Simulation summary

Formula  Method  Remark  log10 of the doping limit in cm⁻³
Ge:Ga ([Ga] = 10^20.3 cm⁻³) grown at 550 °C  VASP (PBEsol with hybrid band edges)  in holes, at the solubility limit  20.33
beryllium-doped GaAs with a dopant concentration of 10^18.8 cm⁻³, grown at 800 °C and anion share 0.6  VASP (PBEsol with hybrid band edges)  in holes, at the solubility limit  20.07